First-principles data

| crystal | symmetry | system | method | result |
|---|---|---|---|---|
| La2MoO6 | P-3 | - | DFT-r2SCAN | formation energy -3.08 eV/atom |
| Co2MnIn intermetallic | Fm-3m | - | DFT-r2SCAN | V/N 13.8 Å³/atom |
| KAu2Bi | Pmmn | - | DFT-r2SCAN | calculated density 8.56 g/cm³; cohesive energy 2.75 eV/atom |
| cesium iron vanadium fluoride Cs2FeVF6 | C2 | - | r²SCAN+U | V/N 18.5 Å³/atom |
| YbPtIn2 intermetallic | Cmcm | - | DFT-PBE | computed E_gap 0.00 eV |
| lanthanum manganese gallium germanide LaMn6GaGe5 | Cm | - | DFT-r2SCAN | formation energy -0.22 eV/atom |
| titanium orthosilicate (TiSiO4) | P6422 | - | DFT-PBE | magnetic moment 0.00 μB per atom |
| silver magnesium aluminum fluoride AgMgAlF6 | Pmc21 | - | DFT-r2SCAN | formation energy -3.24 eV/atom |
| germanium ditelluride (GeTe2) | I-42d | - | r²SCAN+rVV10 | magnetic moment 0.00 μB per atom |
| BaAl2GeS6 | P1 | - | r²SCANh | magnetic moment 0.00 μB per atom |
| V5C2N3 | I4/mmm | treated as non-magnetic | DFT-r2SCAN | V/N 8.7 Å³/atom |
| potassium magnesium nitride KMg2N2 | C2/m | - | DFT-r2SCAN | V/N 15.3 Å³/atom |
| Bi2Th3O7Te2 | P-3m1 | - | r²SCAN+rVV10 | V/N 18.9 Å³/atom |
| cerium lutetium iridium antimonide Ce2LuIr3Sb3 | I-4m2 | - | DFT-PBE | magnetic moment 0.00 μB per atom |
| Mn4Sb2Te | I-4m2 | - | r²SCAN+rVV10 | magnetic moment 0.00 μB per atom |
| CrAsTe3 | P3m1 | - | r²SCAN+rVV10 | maximum local magnetic moment 3.19 μ_B; μ0M 0.00 T; magnetic energy difference ΔE = E_other − EFM (lowest-energy other order) -1 meV per magnetic atom |